Formula; System; Theory; Remark; Energy of the heaped or upright form relative to the flat-lying form [eV]
Mo_6 on clean α-MoO3(010); without surface reaction; HSE06+D3(BJ)//r2SCAN+rVV10; "the same calculation in r2SCAN+rVV10 missed its lab check; an atom lies within the surface; a larger cell may hold a lower, longer shape; the program warned about an electronic state"; -0.91
adsorbed iron cluster of 6 atoms on clean GaAs(110); without surface reaction; HSE06+D3(BJ)//r2SCAN+rVV10; "the same calculation in r2SCAN+rVV10 missed its lab check; a larger cell may hold a lower, longer shape; rests on an intact structure that is metastable against reacting with the surface; the program warned about an electronic state; the flat form may be barely stable, or a saddle; its magnetic state differs between methods; the flat form isn't level"; -0.24